First-principles data

Crystal, Space group, Case, Method, Remark, Formation energy E_f [eV]
Au1 Pd6 Sb2, "C2/m, no. 12", "V(Au) (q = 0) defect, 36-atom cell, chemical potentials of the pure elements", PET-OMat-S (machine-learned potential), -, 0.26
Al1 La2 Ni4 P3, "P-4m2, no. 115", "V(P) (q = 0) defect (4-fold site), 30-atom cell, chemical potentials of the pure elements", DFT-LDA, doubtful: it includes the strain energy of another functional's geometry, 3.60
Al1 Ga2, "P4/mmm, no. 123", "V(Ga) (q = 0) defect, 54-atom host supercell, Ga-rich regime", r2SCAN+SOC, doubtful: it includes the strain energy of another functional's geometry, 0.42
Ga1 Pt2 Ti1, "Pmmn, no. 59", "Ti(Pt) (q = 0) defect, 32-atom cell, chemical potentials of the pure elements", r2SCAN meta-GGA, -, 0.83
Al3 As4 In1, "P-4m2, no. 115", "V(Al) (q = 0) defect (site 1 of 3), 32-atom cell, chemical potentials of the pure elements", DFT (PBEsol), -, 3.62
F1 La1 P1 Rh1, "P4/nmm, no. 129", "La(Rh) (q = 0) defect, 32-atom cell, chemical potentials of the pure elements", vdW-DF3-opt2, doubtful: it includes the strain energy of another functional's geometry, 2.85
As4 In6 N1 P1, "Pm, no. 6", "V(In) (q = 0) defect (site 1 of 6), 24-atom cell, chemical potentials of the pure elements", r2SCAN+D4, -, 3.82
I6 In1 Na2 Y1, "R3, no. 146", "V(Na) (q = 0) defect (site 1 of 2), 30-atom cell, chemical potentials of the pure elements", HSE06 hybrid DFT, -, 2.98
Mo3 S7 Te1 Zr1, "P3m1, no. 156", "V(Mo) (q = 0) defect (site 3 of 3), 36-atom cell, chemical potentials of the pure elements", r2SCAN+rVV10, doubtful: it includes the strain energy of another functional's geometry, 6.25
Al4 Ni1 Pt4 Ru3, "Cm, no. 8", "V(Al) (q = 0) defect (next to 3 Al, 4 Pt and 3 Ru), 36-atom cell, chemical potentials of the pure elements", DFT-LDA, doubtful: it includes the strain energy of another functional's geometry, 1.97
As1 In6 P5, "C2, no. 5", "As(P) (q = 0) defect (site 3 of 3), 36-atom cell, chemical potentials of the pure elements", DFT (PBEsol), -, 0.05
La1 Nb2 Ni9, "C2/m, no. 12", "V(Nb) (q = 0) defect, 36-atom cell, chemical potentials of the pure elements", vdW-DF, doubtful: it includes the strain energy of another functional's geometry, 1.52